DFT results

r²SCAN+rVV10 run on SrCaCuGe3 [Fmmm] (remark: 64% if the elements aren't told apart) finished: share of the equilibrium shape on its main form of face = 41 %
r2SCAN run on Ho2RuIr3 [P63/mmc] finished: adsorption energy of H2O by r2SCAN = -1.24 eV, adsorption energy of NH3 by r2SCAN = -1.28 eV, adsorption energy of H2O less that of NH3 by r2SCAN = 0.037 eV
r2SCAN run on MgCd3S4 [Pmn21], (120) surface finished: surface energy = 0.5 J/m2
r2SCAN run on bcc Cr, (411) surface plane finished: surface energy = 2.8 J/m2; vs experiment: Cr (bcc, Im-3m): mean surface energy 2.2 J/m²
r2SCAN run on PdGeSb [P21/c], face: (1 0 0) (remark: on (100)) finished: potential of zero charge in r2SCAN = 0.13 V, double layer's capacitance in r2SCAN = 14.6 μF/cm²
r2SCAN run on CaRhAgH6 [F-43m] finished: net moment = 0.0 μB/atom
r2SCAN run on monoclinic KC4O3N2H4Br [P2_1/c] finished: energy of formation = -0.8 eV/atom
the study of adsorption in HSE06+D4 (starting from r²SCAN+rVV10's structures) run on monoclinic SnCdCu2Se2S2 [C2], (100) surface plane, slab: large finished: adsorption energy of O by HSE06+D4 = 2.53 eV, adsorption energy of S by HSE06+D4 = 1.11 eV, adsorption energy of O less that of S by HSE06+D4 = 1.426 eV
r2SCAN run on rhombohedral Sc2SbTe [R-3m], (10-14) surface plane finished: adsorption energy of whole NH3 in r2SCAN = -1.08 eV
r²SCAN+rVV10 run on tetragonal Al7CuSr2 [P-4m2] finished: bulk modulus = 63 GPa
r2SCAN run on trigonal UCr2O6 [P-31m] finished: density = 7.29 g/cm³, energy above competing phases = -18 meV/atom, cohesive energy = 6.09 eV/atom; vs experiment: UCr2O6 (phase not stated): density 7.31 g/cm³ (calculated from X-ray cell, powder X-ray diffraction)
RPBE run on cubic Al2Nb3C [P4_132], (110) surface plane finished: adsorption energy of O by RPBE = -1.775 eV